* θ-Al₂O₃, defect pair of substitutional N on the O site and substitutional Ga on the Al site, charge 0, spin 1/2, on the Al site with 4 O at a mean 1.77 Å and the O site with 3 Al at a mean 1.79 Å, about C1 symmetry, nucleus: O with 3 Al at 1.76 to 1.89 Å, 2.6 Å from the atom with the most spin: HSE isotropic hyperfine parameter a for ¹⁷O -22.3 MHz, ¹⁷O anisotropic hfi parameter (A∥ − a)/2 -9.76 MHz, ¹⁷O quadrupolar coupling constant CQ 3.10 MHz, EFG asymmetry parameter η 0.39, Voronoi spin population of the atom 0.055 electrons, l = 0 projected spin population in the atom's PAW sphere 0.003 electrons
* polar orthorhombic HfO₂ (space group Pca2₁, orthorhombic), defect pair of interstitial O and substitutional Ti on the Hf site, charge -1, spin 1/2, about C1 symmetry, nucleus: O with 1 O at 2.02 Å and 3 Hf at 2.06 to 2.35 Å, part of the defect and with the most spin: r2SCAN on HSE06 geometries (remark: this charge is never the stable one; the electron may be partly the host's own; in a test radical the isotropic part was over 25% off the all-electron value) isotropic hyperfine parameter a for ¹⁷O -86.6 MHz, ¹⁷O anisotropic hfi parameter (A∥ − a)/2 -84.0 MHz